non-polar orthorhombic (Pbcn) HfO2 with Gd on 6.25% of the cation sites and Ta on 6.25% of the cation sites, stress-free, one quasi-random Hf28Gd2Ta2O64 cell
functional: r2SCAN+rVV10
cell volume normalized per cation site: 36.65 Å^3